Task: estimate the HISS+SOC result for Zr4HfC4 [I4/m].
Answer: calculated band gap 0.0 eV

Q: What does PBEsol give for Fe3Sn [P63/mmc] (120° magnetically ordered state)?
A: The calculated band gap is 0.0 eV.

Q: What does r²SCAN give for LuRu2GeC [Cmcm]?
A: The calculated band gap is 0.0 eV.

Task: estimate the HSE06 result for Ti4GaSiC2 [P-6m2].
Answer: calculated band gap 0.0 eV

Task: estimate the HSE06 result for NbAgSi2 [P4/nmm].
Answer: calculated band gap 0.0 eV

Q: What does MS-PBEl give for Mg4La2AuAg [Amm2] (ordered Amm2 structure with 67% unlike-atom pairs)?
A: The calculated band gap is 0.0 eV.

Q: What does optPBE-vdW give for MoCr4Al [F-43m]?
A: The calculated band gap is 0.0 eV.

Q: What does HSE06 give for Sc5Pt4In [P4/mmm]?
A: The calculated band gap is 0.0 eV.